Calculated properties

1. amorphous InZnO_x (In/Zn = 1/3), Zn atom (bonded to 4 O at 1.92 to 2.04 Å) (the higher in coupling of 2 such), defect-free, melt-quenched sample 7: HSE06 on r2SCAN geometries (remark: such values missed their lab check; a learned potential made the glass) ⁶⁷Zn quadrupolar coupling constant C_Q -19.3 MHz